DFT results

r2SCAN+U+rVV10 run on γ-Fe₂WO₆, (010) face finished: surface energy = 1.12 J/m2
DFT (r2SCAN) run on cubic Hf₃N₄, (100) face (remark: may be polar) finished: surface energy = 2.14 J/m2
DFT (r2SCAN) run on Ir1 O6 Y2 in P2₁2₁2₁, (010) face finished: surface energy = 1.11 J/m2
DFT (r2SCAN) run on TaVC in P21/m, (101) surface finished: surface energy = 2.79 J/m2
DFT (r2SCAN) run on O1 Sr1 Y2 in R3̄m, (101̄1) face (remark: perhaps lowered by a distortion) finished: surface energy = 0.54 J/m2
DFT (r2SCAN) run on In3VO6 in R-3, (21-34) surface finished: surface energy = 1.07 J/m2
DFT (r2SCAN) run on Ba3 La1 O4 in C2/m, (311̄) face finished: surface energy = 0.44 J/m2
DFT (r2SCAN) run on NaBiSe2 in R-3m, (21-34) surface finished: surface energy = 0.36 J/m2
DFT (r2SCAN) run on Mo1 Nb4 Si1 Sn2 in I4/mcm, (100) face finished: surface energy = 1.88 J/m2
DFT (r2SCAN) run on Ho1 In1 Zn1 in P6₃/mmc, (0001) face finished: surface energy = 1.22 J/m2
DFT (r2SCAN) run on Mo2Be3B2 in Cmmm, (150) surface finished: surface energy = 1.96 J/m2
DFT (r2SCAN) run on Hf1 N5 Ti5 in Cm, (131) face finished: surface energy = 1.64 J/m2